Relaxed structures from a DFT study of an adatom of O on free-standing monolayer 2H-MoSe2

They can include metastable forms and reference structures, such as a clean host or a free molecule. Learned potentials proposed many of the starting structures, and made any amorphous part.

A slab (Mo36OSe72, charge +1, net moment 1 μB), relaxed in HSE06:
109
Lattice="19.6876 0 0 -9.8438 17.05 0 0 0 19" pbc="T T F"
Se 0.009 1.917 7.096
Se 3.283 1.895 7.121
Se 6.564 1.896 7.122
Se 9.843 1.893 7.123
Se 13.12 1.894 7.121
Se 16.399 1.92 7.096
Se -1.642 4.739 7.123
Se 1.643 4.745 7.119
Se 4.924 4.736 7.122
Se 8.201 4.734 7.123
Se 11.482 4.739 7.122
Se 14.764 4.742 7.12
Se -3.282 7.582 7.124
Se 0.001 7.579 7.125
Se 3.278 7.577 7.123
Se 6.561 7.577 7.123
Se 9.846 7.575 7.122
Se 13.124 7.577 7.124
Se -4.918 10.417 7.124
Se -1.642 10.418 7.126
Se 1.638 10.42 7.125
Se 4.918 10.412 7.121
Se 8.201 10.414 7.121
Se 11.489 10.415 7.121
Se 6.545 13.246 7.099
Se 9.863 13.242 7.097
Se -6.56 13.258 7.124
Se -3.28 13.261 7.125
Se 0 13.259 7.126
Se 3.275 13.257 7.123
Se -8.18 16.099 7.097
Se -4.912 16.101 7.12
Se -1.643 16.1 7.124
Se 1.632 16.103 7.121
Se 4.9 16.095 7.099
Se 8.201 16.101 7.14
Mo 0.049 0.029 8.744
Mo 16.356 0.034 8.746
Mo 8.207 14.147 8.746
Mo 6.564 0.002 8.775
Mo 4.922 2.842 8.772
Mo 8.204 2.841 8.775
Mo 11.483 2.845 8.773
Mo 14.767 2.845 8.767
Mo 18.049 2.832 8.763
Mo 1.636 2.85 8.767
Mo -3.284 5.688 8.774
Mo 0.001 5.684 8.774
Mo 3.284 5.683 8.774
Mo 6.563 5.685 8.775
Mo 9.84 5.681 8.775
Mo 13.125 5.682 8.775
Mo -1.639 8.523 8.777
Mo 1.641 8.527 8.777
Mo 4.918 8.522 8.775
Mo 8.205 8.521 8.773
Mo 11.484 8.525 8.775
Mo 14.763 8.524 8.777
Mo -6.56 11.362 8.774
Mo -3.281 11.368 8.778
Mo -0.003 11.365 8.778
Mo 3.283 11.363 8.775
Mo 6.556 11.369 8.768
Mo 9.846 11.367 8.768
Mo -4.922 14.209 8.774
Mo -1.639 14.207 8.777
Mo 1.639 14.212 8.775
Mo 4.922 14.209 8.766
Mo 11.478 14.214 8.764
Mo -6.557 17.041 8.767
Mo -0.005 17.048 8.775
Mo 3.28 17.042 8.768
Se 8.199 16.1 10.271
Se 0.006 1.895 10.421
Se 3.278 1.892 10.417
Se 6.561 1.896 10.426
Se 9.845 1.894 10.426
Se 13.124 1.893 10.419
Se 16.402 1.899 10.422
Se -1.642 4.728 10.418
Se 1.641 4.738 10.425
Se 4.924 4.734 10.426
Se 8.201 4.734 10.427
Se 11.483 4.737 10.426
Se 14.766 4.735 10.424
Se -3.282 7.578 10.429
Se 0.001 7.575 10.428
Se 3.28 7.575 10.428
Se 6.562 7.579 10.426
Se 9.844 7.576 10.426
Se 13.123 7.576 10.428
Se -4.921 10.419 10.429
Se -1.643 10.418 10.43
Se 1.641 10.421 10.429
Se 4.924 10.417 10.426
Se 8.201 10.419 10.419
Se 11.483 10.42 10.425
Se -6.57 13.263 10.419
Se -3.283 13.263 10.428
Se 0.002 13.261 10.429
Se 3.284 13.262 10.422
Se 6.563 13.259 10.423
Se 9.846 13.256 10.423
Se -8.2 16.108 10.421
Se -4.919 16.103 10.425
Se -1.643 16.102 10.428
Se 1.639 16.106 10.426
Se 4.92 16.105 10.422
O 8.194 16.097 11.904

A slab (Mo36OSe72, charge -1, net moment 1 μB), relaxed in HSE06:
109
Lattice="19.6876 0 0 -9.8438 17.05 0 0 0 19" pbc="T T F"
Se 6.566 1.893 7.15
Se 9.849 1.891 7.149
Se 16.417 1.907 7.129
Se 0.016 1.966 7.1
Se 4.923 4.738 7.148
Se 11.489 4.731 7.148
Se 14.77 4.738 7.146
Se 1.645 4.764 7.141
Se -3.282 7.581 7.147
Se -0.005 7.586 7.146
Se 3.274 7.581 7.145
Se 6.56 7.573 7.148
Se 9.846 7.574 7.149
Se -4.92 10.416 7.149
Se -1.644 10.42 7.149
Se 1.63 10.418 7.146
Se 4.899 10.4 7.141
Se 11.487 10.413 7.149
Se 6.508 13.211 7.1
Se 9.86 13.242 7.142
Se -6.55 13.253 7.145
Se -3.278 13.259 7.149
Se -0.004 13.259 7.148
Se -8.179 16.097 7.143
Se 1.64 16.097 7.146
Se 4.915 16.086 7.129
Se 3.281 1.905 7.154
Se 13.136 1.887 7.153
Se -1.641 4.748 7.152
Se 8.207 4.733 7.15
Se 13.128 7.574 7.15
Se 8.193 10.413 7.153
Se 3.27 13.254 7.152
Se -4.916 16.103 7.15
Se -1.637 16.101 7.151
Se 8.252 16.074 7.225
Mo 3.293 0.002 8.797
Mo 6.568 0 8.799
Mo 16.367 0.022 8.772
Mo 0.098 0.137 8.788
Mo -1.628 2.845 8.791
Mo 4.927 2.847 8.797
Mo 8.208 2.838 8.798
Mo 11.49 2.837 8.797
Mo 14.784 2.845 8.793
Mo 1.635 2.884 8.793
Mo -3.285 5.691 8.798
Mo 0.004 5.699 8.797
Mo 3.282 5.695 8.797
Mo 6.564 5.681 8.797
Mo 9.849 5.679 8.798
Mo 13.129 5.678 8.798
Mo -4.919 8.523 8.799
Mo -1.644 8.527 8.799
Mo 1.634 8.528 8.798
Mo 4.912 8.517 8.797
Mo 8.201 8.517 8.796
Mo 11.487 8.519 8.798
Mo 6.523 11.349 8.793
Mo -6.555 11.363 8.798
Mo -3.28 11.365 8.799
Mo -0.004 11.367 8.799
Mo 3.269 11.354 8.797
Mo 9.847 11.354 8.796
Mo 8.132 14.054 8.788
Mo -8.178 14.193 8.796
Mo -4.916 14.203 8.799
Mo -1.639 14.205 8.8
Mo 1.631 14.206 8.798
Mo 4.924 14.194 8.791
Mo 0.006 17.047 8.799
Mo 3.287 17.031 8.793
Se 8.256 16.071 10.257
Se 3.279 1.907 10.438
Se 6.564 1.894 10.447
Se 9.851 1.892 10.448
Se 13.139 1.886 10.437
Se 16.419 1.884 10.444
Se -1.641 4.741 10.44
Se 4.923 4.738 10.446
Se 8.206 4.734 10.446
Se 11.49 4.73 10.447
Se 14.771 4.733 10.448
Se 3.275 7.58 10.449
Se 6.561 7.574 10.446
Se 9.844 7.575 10.446
Se 13.127 7.574 10.447
Se -4.92 10.417 10.449
Se -1.643 10.42 10.449
Se 8.191 10.414 10.437
Se 11.485 10.415 10.447
Se 9.853 13.248 10.446
Se -3.279 13.259 10.45
Se 3.276 13.257 10.44
Se -8.188 16.099 10.447
Se -4.918 16.103 10.448
Se -1.637 16.102 10.448
Se 1.646 16.099 10.449
Se 4.936 16.095 10.444
Se 0.018 1.956 10.48
Se 1.645 4.761 10.451
Se -3.282 7.58 10.45
Se -0.004 7.585 10.451
Se 1.632 10.418 10.451
Se 4.902 10.401 10.451
Se 6.517 13.213 10.48
Se -6.554 13.255 10.451
Se -0.003 13.259 10.451
O 8.211 16.096 11.9

A slab (Mo36OSe72), relaxed in HSE06:
109
Lattice="19.6876 0 0 -9.8438 17.05 0 0 0 19" pbc="T T F"
Se 0.008 1.915 7.093
Se 3.285 1.894 7.115
Se 6.565 1.894 7.115
Se 9.844 1.894 7.114
Se 13.125 1.895 7.115
Se 16.401 1.915 7.093
Se -1.639 4.739 7.117
Se 1.645 4.743 7.113
Se 4.924 4.736 7.115
Se 8.205 4.735 7.116
Se 11.485 4.736 7.115
Se 14.765 4.743 7.113
Se -3.279 7.579 7.117
Se 0.001 7.579 7.117
Se 3.282 7.577 7.117
Se 6.564 7.576 7.115
Se 9.846 7.576 7.115
Se 13.128 7.578 7.117
Se -4.918 10.418 7.117
Se -1.639 10.418 7.12
Se 1.64 10.418 7.117
Se 4.918 10.413 7.113
Se 8.205 10.416 7.115
Se 11.491 10.413 7.113
Se 6.548 13.244 7.093
Se 9.861 13.244 7.093
Se -6.558 13.258 7.117
Se -3.278 13.259 7.117
Se 0 13.259 7.117
Se 3.279 13.258 7.117
Se -8.18 16.096 7.093
Se -4.913 16.1 7.113
Se -1.639 16.1 7.117
Se 1.635 16.1 7.113
Se 4.901 16.096 7.093
Se 8.205 16.101 7.136
Mo 0.05 0.027 8.741
Mo 16.359 0.027 8.741
Mo 8.205 14.151 8.742
Mo 6.565 0 8.766
Mo 9.845 0 8.766
Mo 1.638 2.848 8.76
Mo 4.925 2.842 8.764
Mo 8.205 2.84 8.765
Mo 11.484 2.842 8.764
Mo 14.771 2.848 8.76
Mo 18.048 2.835 8.757
Mo -3.282 5.684 8.766
Mo 0.004 5.684 8.766
Mo 3.284 5.683 8.766
Mo 6.564 5.683 8.766
Mo 9.846 5.683 8.765
Mo 13.126 5.683 8.766
Mo -4.919 8.525 8.768
Mo -1.639 8.523 8.769
Mo 1.641 8.525 8.768
Mo 4.924 8.523 8.766
Mo 8.205 8.522 8.764
Mo 11.486 8.523 8.766
Mo -6.561 11.362 8.766
Mo -3.28 11.366 8.769
Mo 0.002 11.366 8.769
Mo 3.283 11.362 8.766
Mo 6.556 11.366 8.76
Mo 9.854 11.366 8.76
Mo -4.917 14.209 8.766
Mo -1.639 14.206 8.768
Mo 1.639 14.209 8.766
Mo 4.929 14.211 8.757
Mo 11.481 14.21 8.757
Mo -6.557 17.041 8.76
Mo 3.279 17.042 8.76
Se 8.205 16.101 10.27
Se 0.006 1.897 10.413
Se 3.282 1.893 10.408
Se 6.564 1.894 10.416
Se 9.846 1.894 10.416
Se 13.128 1.893 10.408
Se 16.403 1.897 10.413
Se -1.639 4.73 10.41
Se 1.644 4.736 10.416
Se 4.924 4.734 10.416
Se 8.205 4.735 10.415
Se 11.485 4.734 10.416
Se 14.766 4.736 10.416
Se -3.28 7.576 10.419
Se 0.002 7.576 10.419
Se 3.283 7.576 10.417
Se 6.565 7.577 10.416
Se 9.844 7.577 10.416
Se 13.126 7.576 10.417
Se -4.921 10.419 10.419
Se -1.639 10.418 10.419
Se 1.643 10.419 10.419
Se 4.923 10.417 10.416
Se 8.205 10.42 10.409
Se 11.487 10.417 10.416
Se -6.566 13.263 10.41
Se -3.28 13.261 10.419
Se 0.002 13.261 10.419
Se 3.288 13.263 10.41
Se 6.563 13.255 10.413
Se 9.846 13.255 10.413
Se -8.197 16.104 10.413
Se -4.918 16.102 10.416
Se -1.639 16.102 10.417
Se 1.64 16.102 10.416
Se 4.918 16.104 10.413
O 8.205 16.101 11.907

A slab (Mo36OSe72, charge -2), relaxed in HSE06:
109
Lattice="19.6876 0 0 -9.8438 17.05 0 0 0 19" pbc="T T F"
Se 0.009 1.977 7.1
Se 6.494 13.212 7.099
Se 3.267 1.906 7.183
Se 6.559 1.894 7.172
Se 9.848 1.892 7.172
Se 13.138 1.887 7.175
Se 16.421 1.9 7.152
Se -1.642 4.747 7.177
Se 4.916 4.74 7.173
Se 8.203 4.736 7.175
Se 11.488 4.733 7.172
Se 14.771 4.736 7.168
Se 1.639 4.768 7.163
Se -3.282 7.581 7.169
Se -0.008 7.59 7.168
Se 3.268 7.585 7.166
Se 6.556 7.581 7.173
Se 9.843 7.581 7.172
Se 13.127 7.575 7.176
Se -4.919 10.416 7.177
Se -1.644 10.421 7.173
Se 1.626 10.42 7.168
Se 4.893 10.405 7.163
Se 8.186 10.426 7.184
Se 11.487 10.414 7.174
Se -6.538 13.247 7.161
Se 9.874 13.249 7.176
Se -3.277 13.26 7.177
Se -0.003 13.26 7.169
Se 3.271 13.256 7.177
Se -8.177 16.082 7.175
Se -4.916 16.103 7.174
Se -1.637 16.103 7.175
Se 1.643 16.097 7.168
Se 4.925 16.087 7.152
Se 8.287 16.054 7.284
Mo 6.57 0.004 8.822
Mo 9.853 -0.001 8.82
Mo 16.375 0.018 8.794
Mo 0.133 0.19 8.817
Mo -1.621 2.841 8.814
Mo 4.922 2.847 8.819
Mo 8.204 2.837 8.82
Mo 11.49 2.838 8.818
Mo 14.787 2.843 8.814
Mo 1.601 2.891 8.816
Mo -3.285 5.693 8.82
Mo 0.003 5.704 8.819
Mo 3.274 5.703 8.818
Mo 6.558 5.686 8.818
Mo 9.848 5.685 8.82
Mo 13.13 5.676 8.821
Mo -4.917 8.519 8.823
Mo -1.647 8.528 8.822
Mo 1.63 8.531 8.82
Mo 4.901 8.521 8.818
Mo 8.199 8.522 8.819
Mo 11.485 8.517 8.822
Mo -6.552 11.367 8.824
Mo -3.277 11.364 8.824
Mo -0.005 11.37 8.822
Mo 3.264 11.353 8.819
Mo 6.499 11.376 8.817
Mo 9.856 11.361 8.822
Mo 8.103 13.998 8.817
Mo -8.148 14.178 8.822
Mo -4.917 14.199 8.824
Mo -1.633 14.206 8.823
Mo 1.63 14.207 8.82
Mo 4.932 14.191 8.814
Mo -6.551 17.042 8.822
Mo 3.291 17.031 8.814
Se 8.293 16.05 10.252
Se 3.266 1.91 10.454
Se 6.558 1.896 10.468
Se 9.85 1.894 10.467
Se 13.141 1.885 10.457
Se 16.424 1.877 10.464
Se 0.011 1.973 10.529
Se -1.641 4.741 10.459
Se 4.916 4.74 10.464
Se 8.202 4.736 10.464
Se 11.488 4.731 10.467
Se 14.773 4.73 10.469
Se 1.639 4.766 10.473
Se -3.281 7.578 10.474
Se -0.006 7.588 10.473
Se 3.269 7.584 10.472
Se 6.556 7.581 10.464
Se 9.84 7.58 10.468
Se 13.126 7.572 10.469
Se -4.919 10.415 10.47
Se -1.642 10.42 10.472
Se 1.629 10.42 10.473
Se 4.895 10.405 10.473
Se 8.182 10.426 10.454
Se 11.485 10.414 10.473
Se -6.54 13.248 10.486
Se 6.499 13.211 10.53
Se -3.276 13.261 10.47
Se 0 13.261 10.474
Se 3.276 13.259 10.46
Se 9.869 13.254 10.467
Se -8.184 16.085 10.467
Se -4.917 16.105 10.473
Se -1.635 16.104 10.468
Se 1.649 16.1 10.469
Se 4.946 16.096 10.464
O 8.23 16.088 11.901

A slab (Mo36OSe72, charge -1, net moment 1 μB), relaxed in r2SCAN+rVV10:
109
Lattice="19.822 0 0 -9.911 17.1663 0 0 0 19" pbc="T T F"
Se 0.008 1.931 7.086
Se 3.306 1.908 7.109
Se 6.611 1.906 7.109
Se 9.912 1.907 7.108
Se 13.214 1.907 7.108
Se 16.514 1.929 7.085
Se -1.651 4.773 7.11
Se 1.656 4.775 7.107
Se 4.958 4.769 7.109
Se 8.261 4.767 7.11
Se 11.564 4.767 7.108
Se 14.867 4.775 7.107
Se -3.302 7.63 7.11
Se 0.002 7.631 7.111
Se 3.303 7.63 7.11
Se 6.608 7.627 7.109
Se 9.914 7.627 7.109
Se 13.217 7.629 7.111
Se -4.951 10.489 7.111
Se -1.651 10.49 7.113
Se 1.651 10.488 7.111
Se 4.952 10.484 7.107
Se 8.259 10.487 7.109
Se 11.569 10.483 7.108
Se -6.602 13.348 7.11
Se -3.3 13.349 7.111
Se 0.001 13.349 7.11
Se 3.301 13.348 7.11
Se 6.591 13.332 7.086
Se 9.929 13.335 7.088
Se -8.236 16.205 7.087
Se -4.946 16.21 7.108
Se -1.65 16.211 7.111
Se 1.646 16.209 7.107
Se 4.934 16.205 7.085
Se 8.26 16.211 7.133
Mo 0.054 0.033 8.739
Mo 16.465 0.031 8.737
Mo 8.258 14.242 8.74
Mo 6.611 0 8.765
Mo 9.912 0 8.765
Mo -1.65 2.855 8.755
Mo 1.649 2.868 8.759
Mo 4.959 2.861 8.763
Mo 8.261 2.859 8.764
Mo 11.563 2.861 8.763
Mo 14.872 2.866 8.758
Mo -3.304 5.724 8.764
Mo 0.004 5.724 8.764
Mo 3.306 5.723 8.765
Mo 6.609 5.721 8.764
Mo 9.914 5.721 8.764
Mo 13.215 5.721 8.765
Mo -4.952 8.582 8.767
Mo -1.651 8.582 8.767
Mo 1.653 8.582 8.767
Mo 4.956 8.58 8.765
Mo 8.261 8.579 8.763
Mo 11.564 8.58 8.765
Mo -6.604 11.441 8.765
Mo -3.302 11.443 8.767
Mo 0.002 11.444 8.767
Mo 3.304 11.44 8.764
Mo 6.6 11.443 8.759
Mo 9.918 11.443 8.759
Mo -8.261 14.306 8.756
Mo -4.951 14.304 8.764
Mo -1.649 14.303 8.767
Mo 1.65 14.304 8.764
Mo 4.962 14.307 8.755
Mo -6.603 17.16 8.759
Mo 3.302 17.159 8.758
Se 8.26 16.212 10.266
Se 0.005 1.911 10.417
Se 3.303 1.907 10.412
Se 6.609 1.906 10.419
Se 9.914 1.907 10.419
Se 13.218 1.906 10.412
Se 16.517 1.908 10.417
Se -1.651 4.763 10.413
Se 1.655 4.769 10.419
Se 4.958 4.767 10.419
Se 8.261 4.767 10.419
Se 11.564 4.766 10.419
Se 14.868 4.769 10.419
Se -3.302 7.627 10.422
Se 0.002 7.628 10.422
Se 3.305 7.629 10.421
Se 6.61 7.628 10.419
Se 9.913 7.628 10.42
Se 13.216 7.628 10.42
Se -4.954 10.49 10.422
Se -1.651 10.49 10.422
Se 1.654 10.489 10.422
Se 4.956 10.487 10.42
Se 8.259 10.49 10.412
Se 11.565 10.487 10.419
Se 6.607 13.345 10.418
Se 9.914 13.347 10.417
Se -6.61 13.353 10.414
Se -3.302 13.35 10.422
Se 0.003 13.351 10.422
Se 3.309 13.353 10.414
Se -8.254 16.212 10.416
Se -4.952 16.212 10.419
Se -1.65 16.212 10.42
Se 1.652 16.211 10.419
Se 4.954 16.213 10.417
O 8.253 16.218 11.915

A slab (Mo36OSe72, charge -1, net moment 1 μB), relaxed in rev-vdW-DF2:
109
Lattice="19.8217 0 0 -9.9108 17.1661 0 0 0 19" pbc="T T F"
Se 0.008 1.93 7.059
Se 3.306 1.908 7.082
Se 6.61 1.906 7.08
Se 9.911 1.906 7.081
Se 13.214 1.907 7.08
Se 16.514 1.928 7.06
Se -1.65 4.771 7.083
Se 1.655 4.774 7.08
Se 4.957 4.768 7.081
Se 8.261 4.767 7.082
Se 11.564 4.768 7.08
Se 14.866 4.774 7.08
Se -3.302 7.63 7.081
Se 0.001 7.631 7.083
Se 3.303 7.629 7.081
Se 6.608 7.628 7.081
Se 9.913 7.628 7.079
Se 13.217 7.629 7.082
Se -4.952 10.489 7.083
Se -1.65 10.49 7.086
Se 1.651 10.489 7.083
Se 4.952 10.484 7.08
Se 8.26 10.488 7.081
Se 11.569 10.484 7.08
Se -6.603 13.349 7.082
Se -3.301 13.349 7.083
Se 0 13.349 7.082
Se 3.302 13.349 7.083
Se 6.591 13.334 7.058
Se 9.928 13.335 7.061
Se -8.236 16.205 7.061
Se -4.947 16.21 7.081
Se -1.651 16.21 7.083
Se 1.646 16.209 7.08
Se 4.935 16.205 7.06
Se 8.262 16.211 7.116
Mo 0.06 0.037 8.732
Mo 16.463 0.032 8.731
Mo -1.649 2.854 8.745
Mo 1.648 2.866 8.747
Mo 11.563 2.86 8.75
Mo 14.87 2.865 8.747
Mo 8.262 8.579 8.749
Mo 6.601 11.444 8.747
Mo 9.919 11.443 8.747
Mo 8.257 14.235 8.732
Mo -8.261 14.306 8.745
Mo 4.963 14.306 8.745
Mo -6.603 17.16 8.748
Mo 3.302 17.161 8.747
Mo 6.611 0.002 8.752
Mo 9.91 0 8.752
Mo 4.96 2.86 8.75
Mo 8.259 2.857 8.751
Mo -3.303 5.726 8.752
Mo 0.003 5.724 8.752
Mo 3.307 5.725 8.752
Mo 6.608 5.722 8.751
Mo 9.914 5.723 8.751
Mo 13.214 5.722 8.751
Mo -4.952 8.581 8.753
Mo -1.652 8.58 8.754
Mo 1.653 8.582 8.754
Mo 4.954 8.579 8.752
Mo 11.563 8.579 8.751
Mo -6.604 11.443 8.752
Mo -3.303 11.444 8.754
Mo 0.003 11.446 8.754
Mo 3.303 11.441 8.752
Mo -4.953 14.303 8.752
Mo -1.649 14.303 8.754
Mo 1.649 14.303 8.752
Se 8.262 16.211 10.272
Se 0.006 1.914 10.425
Se 3.305 1.907 10.416
Se 6.609 1.907 10.423
Se 9.913 1.907 10.422
Se 13.216 1.906 10.416
Se 16.515 1.912 10.423
Se -1.651 4.763 10.417
Se 1.655 4.77 10.422
Se 4.957 4.767 10.421
Se 8.261 4.767 10.42
Se 11.564 4.767 10.421
Se 14.867 4.77 10.421
Se -3.302 7.628 10.425
Se 0.001 7.629 10.424
Se 3.305 7.629 10.424
Se 6.609 7.628 10.421
Se 9.912 7.628 10.422
Se 13.215 7.628 10.422
Se -4.954 10.489 10.424
Se -1.65 10.489 10.423
Se 1.653 10.489 10.425
Se 4.956 10.487 10.422
Se 8.26 10.489 10.414
Se 11.565 10.487 10.421
Se 6.605 13.342 10.425
Se 9.915 13.343 10.423
Se -6.61 13.353 10.419
Se -3.302 13.351 10.424
Se 0.002 13.351 10.426
Se 3.309 13.353 10.417
Se -8.25 16.212 10.424
Se -4.951 16.212 10.422
Se -1.65 16.212 10.423
Se 1.651 16.211 10.422
Se 4.95 16.212 10.423
O 8.257 16.212 11.942
